First-principles data

We ran DFT-r2SCAN on lithium incorporated on the magnesium sublattice (LiMg) (8-fold site) in Mg₄Au₅Cu (#123) (substitution level 1/16) and found that its substitution energy is 0.09 eV. When P substituting for Se in Cu3NbS3Se (R3m) (1 in 4) is calculated with DFT-PBEsol, the substitution energy is 1.61 eV. When cadmium incorporated on the gallium sublattice (CdGa) (5-fold site) in BaPtGa₃ (#15) (substitution level 1/18) is calculated with DFT-r2SCAN, the substitution energy is 0.65 eV. When S substituting for Se (site 2 of 4) in TaWSe2Te2 (P3m1) (1 in 12) is calculated with rVV10, the substitution energy is -0.59 eV.